Computed values

compound; system; theory; remark; result
Hf diffusion along the Σ7 (21-30)[0001] symmetric tilt grain boundary in hcp Ru; -; RPBE; the same calculation in r2SCAN missed its lab check; activation energy for diffusion along [4-510] (including any defect formation energy) 4.68 eV
Bi migration along the Σ5 (310)[001] symmetric tilt grain boundary in fcc Cu; -; GGA-PBEsol; the same calculation in r2SCAN missed its lab check; "activation energy for diffusion along [001] (including any defect formation energy) 1.92 eV; activation energy for diffusion along [1-30] (including any defect formation energy) 2.09 eV; activation energy difference relative to bulk diffusion, along the easiest direction 0.36 eV; activation enthalpy of s·δ·Dgb relative to volume diffusion, lowest-energy direction -1.35 eV"
bulk diffusion of O in W; -; RPBE; the same calculation in r2SCAN missed its lab check; activation energy of diffusion, Ea, with any defect formation energy included 0.21 eV
interfacial diffusion of Sn at the Cu(111)/α-quartz SiO2(0001) coincidence interface with O termination; coincidence-site match of 4:1 surface cells, θ = 0°, SiO2 strain 2.8%, 2.8%; GGA-PBEsol; "the same calculation in r2SCAN missed its lab check; an idealized interface"; "activation energy for diffusion along [-101] (including any defect formation energy) 1.47 eV; activation energy for diffusion along [1-21] (including any defect formation energy) 1.47 eV; activation energy difference relative to bulk diffusion, along the easiest direction -0.31 eV; activation enthalpy of s·δ·Dgb relative to volume diffusion, lowest-energy direction -1.12 eV"
P grain boundary diffusion along the Σ9 (221)[1-10] symmetric tilt boundary in fcc Ir; -; GGA-PBEsol; the same calculation in r2SCAN missed its lab check; "activation energy for diffusion along [1-10] (including any defect formation energy) 0.86 eV; activation energy for diffusion along [11-4] (including any defect formation energy) 3.20 eV; activation energy difference relative to bulk diffusion, along the easiest direction -1.73 eV; activation enthalpy of s·δ·Dgb relative to volume diffusion, lowest-energy direction -3.74 eV"
interfacial diffusion of Zr along the Ti-terminated Rh(111)–TiN(111) coincidence boundary; coincidence-site match of 16:13 surface cells, θ = 13.9°, TiN strain -0.4%, -0.4%; RPBE; "the same calculation in r2SCAN missed its lab check; an idealized interface; metastable, as the host can rebuild around the defect"; "activation energy for diffusion along [-101] (including any defect formation energy) 2.90 eV; activation energy for diffusion along [1-21] (including any defect formation energy) 2.90 eV; activation energy difference relative to bulk diffusion, along the easiest direction -0.33 eV; activation enthalpy of s·δ·Dgb relative to volume diffusion, lowest-energy direction -0.33 eV"
Ag migration in bulk fcc Rh; -; RPBE; the same calculation in r2SCAN missed its lab check; activation energy of diffusion, Ea, with any defect formation energy included 3.20 eV